DFT results

formula & space group & method & structural energy difference relative to the I4mm form [meV per atom] \\
\hline
Pb$_{2}$ZrTiO$_{6}$ & R3m, No. 160 & PBE & 1.53 \\